| Crystal | System | Functional | Remark | Root-mean-square width of the entire electron spin resonance spectrum arising from indium, gallium and hydrogen hyperfine interactions [mT] | RMS field spread σB of the whole In, Ga and H EPR hyperfine pattern about its center of gravity (largest single-nucleus contribution excluded) [mT] | PR_spin (fraction of cell, ≈170 atoms) |
|---|---|---|---|---|---|---|
| InGaZnO4 quenched into the amorphous state at 3 K ps⁻¹ | O vacancy (charge +1; the missing O was bonded to 3 In and 1 Zn; nearest metals In at 2.1 Å, Zn at 2.2 Å, In at 2.6 Å, In at 3.1 Å and In at 3.3 Å) | LAK on r²SCAN geometries | not checked against measurements; a learned potential made the glass; it may ionize in a larger cell; this form is never the stable one in HSE06 | 280.5 | 64.1 | 0.099 |